Calculated properties

When the Pt_i defect in cubic Sc2O3 (space group #206) is calculated with r2SCAN, the net atomic charge of Pt from Bader analysis, defect charge state +4 is 1.34 e, the net atomic charge of Pt from Bader analysis, defect charge state +3 is 1.01 e, the net atomic charge of Pt from Bader analysis, defect charge state +2 is 0.78 e and the net atomic charge of Pt from Bader analysis, defect charge state 0 is -0.05 e.